{"compound": "Ge2BiSbTeSe4", "space_group": "Cm", "method": "DFT-PBE", "volume [Å³/atom]": 29.7}
{"compound": "ZrSeS2", "space_group": "Pm", "system": "atomically thin sheet, 2-layer", "method": "r²SCAN+D3(BJ)", "cleavage energy [J/m2]": 0.35}